With r²SCAN+rVV10, we obtain for AlMe3 adsorbed on α-cristobalite SiO2(101) with 4.9 single silanols per nm² (coverage 0.61 per nm², intact) a surface distortion energy of 0.26 eV, an E(adsorbate in adsorbed geometry) − E(relaxed free adsorbate) of 0.22 eV, an adsorbate-surface interaction energy E$_{int}$ at the adsorbed geometry of -1.62 eV and a nonlocal dispersion component of E$_{ads}$ of -0.25 eV.